Al2Se3 (Cmc21)
functional: HSE06
energy of formation: -1.0 eV per atom
lab value: Al2Se3 (phase not stated): formation enthalpy = -135 kcal/mol (298 K)

Ba$_2$SbBr (No. 166)
functional: r2SCAN+rVV10
energy of formation: -1.8 eV per atom

Li2CaGe (Pnnm)
functional: HSE06
energy of formation: -0.4 eV per atom

NiCo3O4 (Pmn21)
functional: r2SCAN+U
energy of formation: -1.2 eV per atom

LiRhSe$_2$ (No. 156)
functional: r2SCAN
energy of formation: -0.8 eV per atom

U$_4$ZrSiSb$_3$ (No. 188)
functional: PBE
energy of formation: -0.3 eV per atom

ordered Na$_{0.8}$Li$_{0.2}$F (No. 12)
functional: PBE
energy of formation: -2.7 eV per atom

Sr$_3$CrSbO$_3$ (No. 176)
functional: r2SCAN+rVV10
energy of formation: -2.4 eV per atom